{"compound": "Au7V", "space_group": "Fm-3m, cubic", "system": "at the lattice parameters of VRh7", "method": "r2SCAN", "minimum optical phonon frequency ω_min at the Γ point (imaginary modes negative) [1/cm]": 86.08}
{"compound": "CaSrNBr", "space_group": "P-3m1, trigonal", "method": "r2SCAN+rVV10+SOC", "E_form [eV per atom]": -1.69}
{"compound": "Zn6SSe2Te3", "space_group": "P3m1", "method": "PET-OMAD-S (machine-learned potential)", "elastic constant C44 [GPa]": 21.13, "Hill-averaged Poisson ratio": 0.303, "v_L (polycrystal) [km/s]": 4.065, "polycrystalline transverse sound velocity [km/s]": 2.160, "elastic-constant Debye temperature T_D [K]": 247.0}
{"compound": "ordered Na0.75Li0.25H", "space_group": "Pm-3m, cubic", "method": "PBEsol", "volume [A^3/atom]": 12.5}
{"compound": "Cs2Co4Se3S", "space_group": "Amm2", "method": "SevenNet-l3i5 (machine-learned potential)", "volume [A^3/atom]": 22.1}
{"compound": "Ag5W", "space_group": "R32, rhombohedral", "method": "PBEsol", "calculated E_g [eV]": 0.00}
{"compound": "Al4CdAs4Se", "space_group": "R3m, rhombohedral", "method": "HSE06", "electron effective mass [m0]": 0.33}
{"compound": "ordered AgBS0.5TeSe0.5", "space_group": "C2, monoclinic", "method": "PET-MAD-S 1.6 (machine-learned potential)", "volume [A^3/atom]": 20.7}